Sr2Re6S11 (R-3c)
functional: HSE06, on r²SCAN's cells
pressure derivative of the energy gap calculated with HSE06: -60 meV per GPa
HSE06 band gap volume deformation potential: 3.62 eV

Cs5S2Cl (P2_1/c)
functional: HSE06, on r²SCAN+rVV10's cells
pressure derivative of the energy gap calculated with HSE06: 251 meV per GPa
HSE06 band gap volume deformation potential: -3.71 eV

Rb2Te (rubidium telluride) (P6_3/mmc)
functional: HSE06, on r²SCAN+rVV10's cells
pressure derivative of the energy gap calculated with HSE06: 168 meV per GPa
HSE06 band gap volume deformation potential: -2.59 eV